Simulation summary

Within transition-state theory on r2SCAN+rVV10 (no better than guessing on published processes), the initial uptake of HfI4 after the inhibitor trimethoxy(propyl)silane (100 Pa; a full layer wherever it stays) on bare Cu(111) vs. a-HfO$_2$ (6.7 OH/nm²) (P$_{prec}$ = 10 Pa) (remark: this method missed its lab check on sticking probabilities; first steps on ideal surfaces, not a film's selectivity; one patch of a glass that a learned potential made; this approach missed its lab check on selectivity) is found to have a log10 of the uptake rate on Cu(111) over that on HfO2 (150 °C) of 7.7.